Calculated properties

At the r2SCAN+U+rVV10 level, the sodium manganese bromide Na2Mn2Br7 (space group C2/m) shows a hole effective mass mh* at 22° to the [10−1] axis of 1.3 mₑ, a hole effective mass mh* at 12° to the [101] axis of 2.7 mₑ and an effective mass of holes in the b direction of 5.3 mₑ.